Simulation summary

We ran r2SCAN+rVV10 and r2SCAN on rhombohedral CsGeBr₃ and found that its highest electromechanical coupling k² in the thickness-shear mode is 7.5 %, its maximum effective transverse piezoelectric stress constant of a clamped thin film is 0.09 C m⁻² and its maximum thin-film energy harvesting figure of merit is 0.07 GPa.